crystal  case  functional  remark  result
oxidative addition Pt(PF3)3(g) + HCl(g) → PtHCl(PF3)3(g)  -  ωB97M-V//ωB97X-D3(BJ)  this method missed its lab check on activation energies  activation enthalpy ΔH‡ at 298 K for the singlet pathway from isolated reactants 52.5 kJ/mol
the gas-phase reaction In(NiPr2)3 → In(NHiPr)(NiPr2)2 + propene  -  r²SCAN-D4//PBE0-D3(BJ)  not checked against measurements  single-step barrier height in enthalpy at 298 K 229.2 kJ/mol
gas-phase reaction ZnHEt → ZnH2 + C2H4  -  r²SCAN-D4//PBE0-D3(BJ)  not checked against measurements  single-step barrier height in enthalpy at 298 K 166.1 kJ/mol
the gas-phase reaction cyclo[C(CH3)(SiI3)CHCHCHCH] → cyclo[C(CH2)CHCHCHCH] + SiHI3  -  optB88-vdW//PBE0-D3(BJ)  the same calculation in ωB97M-V missed its lab check on main-group barriers  activation enthalpy of an individual reaction step at 298 K 280.3 kJ/mol
gas-phase reaction Hf(CH3O)(MeCp)2(CH3) + SiH(NH2)3 → HfH(CH3O)(MeCp)2 + Si(CH3)(NH2)3  second reactant: a molecular model of a hydride on nitride; surface modeled: silicon nitride  r²SCAN-D4//ωB97X-D3(BJ)  not checked against measurements  activation enthalpy ΔH‡ at 298 K for the singlet pathway from isolated reactants 82.7 kJ/mol
gas-phase reaction Ir(iPr-amd)(C2H4)2 + NH3 → Ir(NH2)(C2H4)2 + HiPr-amd  iPr-amd: N,N'-diisopropylacetamidinato  ωB97M-V//PBE0-D3(BJ)  not checked against measurements; the saddle lies below the separated products; the barrier from the reactants' complex may be much higher  enthalpy of activation at 298 K (one step, relative to separated reactants) 6.8 kJ/mol; ΔG^‡ at 298 K, 1 bar for one step, referenced to isolated reactants 57 kJ/mol; ΔG^‡ at 500 K, 1 bar for one step, referenced to isolated reactants 91 kJ/mol; ΔG^‡ at 700 K, 1 bar for one step, referenced to isolated reactants 124 kJ/mol
gas-phase ligand-exchange reaction ZrCl4 + SiH2Cl2 → ZrHCl3 + SiHCl3  -  r²SCAN-D4//ωB97X-D3(BJ)  not checked against measurements; the saddle lies below the separated products; a lower saddle may exist  activation enthalpy ΔH‡ at 298 K for the singlet pathway from isolated reactants 96.0 kJ/mol
gas-phase reaction RhCp(chd) + NH3 → Rh(NH2)(chd) + CpH  chd: 1,3-cyclohexadiene  PBE0-D3(BJ)//ωB97M-V  not checked against measurements; the saddle lies below the separated products; the barrier from the reactants' complex may be much higher  enthalpy of activation at 298 K (one step, relative to separated reactants) 151.1 kJ/mol
gas-phase ligand-exchange reaction MoOCl3 + SiH(CH3)3 → MoH(O)Cl2 + SiCl(CH3)3  -  ωB97M-V//ωB97X-D3(BJ)  not checked against measurements  H(TS) − H(separated reactants) at 298 K on the doublet (S = 1/2) surface 15.6 kJ/mol
gas-phase reaction TiEt(NMe2)3 → TiH(NMe2)3 + C2H4  -  CCSD(T)//PBE0-D3(BJ)  not checked against measurements  single-step barrier height in enthalpy at 298 K 153.8 kJ/mol
the gas-phase reaction SbH2(iBu) → SbH3 + Me2C=CH2  -  ωB97M(2)//PBE0-D3(BJ)  not checked against measurements  single-step barrier height in enthalpy at 298 K 248.2 kJ/mol
the gas-phase reaction SiMe3Cl + HF → SiMe2FCl + CH4  -  CCSD(T)//PBE0-D3(BJ)  not checked against measurements; the barrier from the reactants' complex may be much higher  enthalpy of activation at 298 K (one step, relative to separated reactants) 146.6 kJ/mol